| crystal | case | functional | remark | result |
|---|---|---|---|---|
| Si(100)-(2×1), with one Cl on each dimer atom, after replacing 5.1 Cl per nm² by F | 1.18 nm² cell | r²SCAN+rVV10 | - | mean Bader charge of added F bonded to 1 Si -0.87 e; mean F-Si bond distance for added F coordinated to 1 Si 1.602 Å |
| bare m-HfO$_{2}$(001) + 11.4 HBr(ads)/nm² in a rearranged geometry | 1.05 nm² surface cell | r²SCAN+rVV10 | a rebuilt layer, which a real surface needn't reach | mean Bader charge of added Br bonded to 1 Hf -0.59 e; mean Br-Hf bond distance for added Br coordinated to 1 Hf 2.586 Å |